First-principles data

RuCl4 adsorbed on Ru(0001) precovered with 4.9 C2H5 per nm², 1.02 nm² cell / r2SCAN+rVV10//rev-vdW-DF2 (remark: the same calculation in rev-vdW-DF2 missed its lab check on clean surfaces; the layer rearranges into a higher form than its reference, and a lower one may exist; the layer has a lower arrangement that the search missed; the search may have missed a lower arrangement of the layer; may be bound too weakly, as this method favours another spin) / Ead (negative = bound) -4.77 eV
Al(CH3)3 adsorbed on Mo(110) precovered with 8.0 Cl per nm², 1.12 nm² cell / rev-vdW-DF2 (remark: this method missed its lab check on clean surfaces) / Ead (negative = bound) -0.50 eV